Calculated properties

Nb₂AlC MAX phase, (10-10) slab, 5.4 Å film
functional: DFT (PBE)
nearest-neighbor distance averaged over all atoms: 2.293 Å
vertical distance between the film's topmost and bottommost nuclei: 5.779 Å
closest atom–atom distance: 2.146 Å

ZrMoTe8 in P422, (100) surface, 19.4 Å film
functional: DFT (PBEsol)
nearest-neighbor distance averaged over all atoms: 2.832 Å
vertical distance between the film's topmost and bottommost nuclei: 17.08 Å
closest atom–atom distance: 2.801 Å

HfTiGa₂As₂ in #5, (100) slab, 4.4 Å film
functional: DFT (PBEsol)
nearest-neighbor distance averaged over all atoms: 2.594 Å
vertical distance between the film's topmost and bottommost nuclei: 3.254 Å
closest atom–atom distance: 2.533 Å

NbW₆ in #12, (110) slab, 8.8 Å film
functional: DFT (PBE)
nearest-neighbor distance averaged over all atoms: 2.645 Å
vertical distance between the film's topmost and bottommost nuclei: 7.823 Å
closest atom–atom distance: 2.550 Å

scheelite-type NaO₄I, (001) slab, 8.5 Å film
functional: DFT (r2SCAN)
nearest-neighbor distance averaged over all atoms: 1.889 Å
vertical distance between the film's topmost and bottommost nuclei: 7.931 Å
closest atom–atom distance: 1.769 Å

PtSeTe in P3m1, (11-20) surface, 3.9 Å film
functional: DFT (PBE)
nearest-neighbor distance averaged over all atoms: 2.467 Å
vertical distance between the film's topmost and bottommost nuclei: 2.750 Å
closest atom–atom distance: 2.387 Å

TiGeSi in P2/c, (001) surface, 6.1 Å film
functional: DFT (PBE)
nearest-neighbor distance averaged over all atoms: 2.524 Å
vertical distance between the film's topmost and bottommost nuclei: 5.280 Å
closest atom–atom distance: 2.456 Å

Mg3O2Se in P-3m1, (11-20) surface, 6.6 Å film
functional: DFT (PBE)
nearest-neighbor distance averaged over all atoms: 2.086 Å
vertical distance between the film's topmost and bottommost nuclei: 6.670 Å
closest atom–atom distance: 1.956 Å

ZrSSe in C2/m, sheet, 1 layer
functional: r²SCAN+D3(BJ)
nearest-neighbor distance averaged over all atoms: 2.598 Å
vertical distance between the top and bottom atoms: 3.190 Å
cell parameter a: 3.738 Å
b: 6.462 Å

B20 MnSi, (001) slab, 4.5 Å film
functional: DFT (PBEsol)
nearest-neighbor distance averaged over all atoms: 2.339 Å
vertical distance between the film's topmost and bottommost nuclei: 2.985 Å
closest atom–atom distance: 2.306 Å

Hg₂Zn₃S₅ in #160, (11-20) slab, 7.8 Å film
functional: DFT (PBEsol)
nearest-neighbor distance averaged over all atoms: 2.326 Å
vertical distance between the film's topmost and bottommost nuclei: 6.816 Å
closest atom–atom distance: 2.233 Å

Zn₃SSeTe in #8, (010) slab, 8.2 Å film
functional: DFT (PBE)
nearest-neighbor distance averaged over all atoms: 2.389 Å
vertical distance between the film's topmost and bottommost nuclei: 6.924 Å
closest atom–atom distance: 2.287 Å

TaMoSe₄ in #8, ultrathin sheet, 1 layer
functional: PBE+D3(BJ)
nearest-neighbor distance averaged over all atoms: 2.558 Å
vertical distance between the top and bottom atoms: 3.364 Å
cell parameter a: 3.366 Å
b: 5.843 Å

SrBiSbO₆ in #149, (11-20) slab, 10.9 Å film
functional: DFT (PBEsol)
nearest-neighbor distance averaged over all atoms: 2.041 Å
vertical distance between the film's topmost and bottommost nuclei: 10.30 Å
closest atom–atom distance: 1.851 Å

InGa₂P₂Sb in #119, (100) slab, 8.2 Å film
functional: DFT (PBEsol)
nearest-neighbor distance averaged over all atoms: 2.439 Å
vertical distance between the film's topmost and bottommost nuclei: 6.724 Å
closest atom–atom distance: 2.322 Å

Ge₂Sb₂Te₅ in #8, (010) slab, 12.0 Å film
functional: DFT (PBEsol)
nearest-neighbor distance averaged over all atoms: 2.789 Å
vertical distance between the film's topmost and bottommost nuclei: 9.758 Å
closest atom–atom distance: 2.726 Å

HfO₂ in #12, (100) slab, 18.9 Å film
functional: DFT (r2SCAN)
nearest-neighbor distance averaged over all atoms: 1.976 Å
vertical distance between the film's topmost and bottommost nuclei: 18.45 Å
closest atom–atom distance: 1.863 Å

Bi2Te2Se in R-3m, sheet, 2 layers
functional: PBE+D3(BJ)
nearest-neighbor distance averaged over all atoms: 3.054 Å
vertical distance between the top and bottom atoms: 17.21 Å
mean interlayer d-spacing: 9.966 Å

CoNiRu in Imm2, (010) surface, 7.1 Å film
functional: DFT (PBEsol)
nearest-neighbor distance averaged over all atoms: 2.422 Å
vertical distance between the film's topmost and bottommost nuclei: 5.231 Å
closest atom–atom distance: 2.376 Å

Co3Se4 in C2/m, (001) surface, 10.6 Å film
functional: DFT (PBEsol)
nearest-neighbor distance averaged over all atoms: 2.271 Å
vertical distance between the film's topmost and bottommost nuclei: 9.829 Å
closest atom–atom distance: 2.218 Å

CdGeN₂ in #156, (11-20) slab, 6.6 Å film
functional: DFT (PBEsol)
nearest-neighbor distance averaged over all atoms: 1.908 Å
vertical distance between the film's topmost and bottommost nuclei: 5.633 Å
closest atom–atom distance: 1.763 Å

BiSbTe₃ in #12, ultrathin sheet, 1 layer
functional: PBE+D3(BJ)
nearest-neighbor distance averaged over all atoms: 3.025 Å
vertical distance between the top and bottom atoms: 7.507 Å
cell parameter a: 4.291 Å
b: 7.445 Å

tetragonal SrTiO3 in I4/mcm, (100) surface, 5.6 Å film
functional: DFT (PBE)
nearest-neighbor distance averaged over all atoms: 1.973 Å
vertical distance between the film's topmost and bottommost nuclei: 4.698 Å
closest atom–atom distance: 1.777 Å

Sb₈Te₃S₉, ultrathin sheet
functional: DFT (PBE)
nearest-neighbor distance averaged over all atoms: 2.586 Å
vertical distance between the top and bottom atoms: 5.148 Å
cell parameter a: 7.939 Å
b: 11.19 Å
mean interatomic distance between tellurium and its 3 nearest neighbouring atoms: 3.061 Å
mean interatomic distance between sulfur and its 3 nearest neighbouring atoms: 2.711 Å